| Crystal | Case | Theory | Remark | Energy difference between the reversed and initial states at fixed dopant positions [meV per formula unit] | Ps along c (ΔP/2) [μC cm⁻²] |
|---|---|---|---|---|---|
| polar Pca2₁ Hf₀.₅Zr₀.₅O₂ containing Al on 6.25% of cation sites together with compensating O-site vacancies on 1.56% of O sites | film orientation (111), biaxial strain +1%, one Hf₁₅Zr₁₅Al₂O₆₃ SQS, switching path: uniform, polar ↔ spacer layer swap | r²SCAN | not checked against measurements | 23.4 | 37.9 |